First-principles data

Q: What does r²SCAN give for a-(ZnO)0.611(In2O3)0.198(HfO2)0.096(SnO2)0.096 (remark: a learned potential made the glass)?
A: The low-frequency dielectric constant is 15.0.

Task: estimate the r2SCAN+rVV10 result for a-Al0.67La0.33O0.704N0.531 (remark: a learned potential made the glass).
Answer: mass density 4.474 g/cc, Young's modulus E 119 GPa, mean cation coordination number 4.80, average distance between bonded atoms 2.139 angstrom and ΔEf -2.49 eV atom⁻¹

Task: estimate the r²SCAN result for a-Ge17Sb26Se57 (remark: a learned potential made the glass).
Answer: low-frequency dielectric constant 21.1

Task: estimate the r2SCAN with HSE06's shift result for a-(ZrO2)0.844(TiO2)0.115(La2O3)0.042 (remark: a learned potential made the glass).
Answer: computed optical band gap (Tauc) 4.66 eV and index of refraction (n) for 633 nm light 2.206